Calculated properties

formula & space group & system & method & work function [eV] \\
\hline
TaWS & P4/nmm & (001) surface & vdW-DF3-opt2 & 4.12 \\